Calculated properties

| Crystal | System | Functional | Remark | Result |
|---|---|---|---|---|
| Ru(0001) (clean surface) | reaction Hf(NMe2)4 → C8H23HfN4* + H* (by C-H scission; Hf(NMe2)4 = tetrakis(dimethylamido)hafnium) at a full inhibitor layer of pentanenitrile (bound by BuCN → C5H8N* + ½ H2; 2.5 per nm²), less one molecule per cell,, 1.57 nm² slab cell, gas phase at 10 Pa | transition-state theory on optB88-vdW//r²SCAN+rVV10 | not checked against measurements; a higher saddle may lie on the way; an unconfirmed saddle; no path to this product was searched; with estimated vibrations | log10 of the rate constant of the reverse reaction in s⁻¹ at 250 °C 6.8 |
| bare TiN(100) | reaction [C4H7O2]* + MoCl5 → Cl* + [C4H7O2]MoCl4* at a full inhibitor layer of butanoic acid (bound by nPrCOOH → C4H7O2* + ½ H2; 5.6 per nm²), 1.78 nm² cell, gas at 10 Pa | transition-state theory on r²SCAN+rVV10 | not checked against measurements; each molecule is taken to wait as the bound ion; from a constrained structure, not a true saddle; with estimated vibrations | log10 of the reaction probability at 400 °C -19.8 |
| amorphous HfO2 with 6.7 OH/nm² | reaction Hf(NMe2)4 → HfC8H24N4(H)* (in which the surface's O-H bond parts, with what it took from the surface in brackets; Hf(NMe2)4 = tetrakis(dimethylamido)hafnium) at a full inhibitor layer of butyl(dimethylamino)dimethylsilane (bound by SiMe2(nBu)(NMe2) + H* → SiC6H15* + C2H7N; 2.5 per nm²), 1.19 nm² slab cell, gas phase at 10 Pa | transition-state theory on rev-vdW-DF2//r²SCAN+rVV10 | not checked against measurements; a product has no bond to the surface, and might desorb; one patch of a glass that a learned potential made; the product can fall back, so it assumes a further step that takes 1 s; with estimated vibrations | log10(r_net / s⁻¹) per site at 150 °C, competing reactions neglected -23.0; log10(r_net / s⁻¹) per site at 250 °C, competing reactions neglected -22.6; log10(r_net / s⁻¹) per site at 350 °C, competing reactions neglected -22.3 |
| bare W(110) | reaction C8H10N* + H2O → PhNMe2 + OH* at a full inhibitor layer of N,N-dimethylaniline (bound by PhNMe2 → C8H10N* + ½ H2; 2.0 per nm²), 1.48 nm² cell | r²SCAN+rVV10 | - | dTS(H–C) of the bond formed in the reaction 1.37 angstrom; dTS(O–H) of the bond cleaved in the reaction 1.33 angstrom; smallest of the 13 scissile carbon–tungsten bond distances at the transition state 2.15 angstrom; longest of the 13 scissile C–W bond lengths in the TS geometry 3.07 angstrom; dTS(N–W) of the bond cleaved in the reaction 2.27 angstrom; lower limit on the imaginary-mode wavenumber at the TS 1369 1/cm |
| Cu(111) (clean surface) | reaction [C4H7O2]* + HfCp(NMe2)3 → NMe2* + [C4H7O2]Hf(C5H5)(NMe2)2* (HfCp(NMe2)3 = (cyclopentadienyl)tris(dimethylamido)hafnium) at a full inhibitor layer of butanoic acid (bound by nPrCOOH → C4H7O2* + ½ H2; 6.1 per nm²), 1.48 nm² slab cell, gas phase at 10 Pa | transition-state theory on r²SCAN+rVV10 | not checked against measurements; a surface atom is drawn up, over an unknown barrier; from a constrained structure, not a true saddle; the final products' energy is unknown; with estimated vibrations | log10(r_net / s⁻¹) per site at 150 °C, competing reactions neglected -66.8; log10(r_net / s⁻¹) per site at 250 °C, competing reactions neglected -54.5; log10(r_net / s⁻¹) per site at 350 °C, competing reactions neglected -46.2 |
| amorphous SiO2 with 4.1 OH/nm² | reaction O-H* + MoCl5 → O-MoCl4* + HCl at a full inhibitor layer of (dimethylamino)dimethyl(octyl)silane (bound by SiMe2(nOct)(NMe2) + H* → SiC10H23* + C2H7N; 2.8 per nm²), surface cell area 1.45 nm² | r²SCAN+rVV10 | not checked against measurements; one patch of a glass that a learned potential made; the slab has a lower form | ΔE_rxn (separated reactants → adsorbed products) 2.29 eV |
| wz-CoO(0001) with 5.7 bridging OH nm⁻², as a model of the native oxide on cobalt | reaction Ru(tmm)(CO)3 → Ru(tmm)(CO)2* + CO (Ru(tmm)(CO)3 = tricarbonyl(trimethylenemethane)ruthenium) at a full inhibitor layer of butylphosphonic acid (bound by BuPO3H2 → PC4H10O3* + H*; 2.8 per nm²), less one molecule per cell,, surface cell area 1.40 nm² | HSE06-D3(BJ)//r²SCAN+rVV10 | not checked against measurements; a product has no bond to the surface, and might desorb | ΔE_rxn (separated reactants → adsorbed products) 0.50 eV |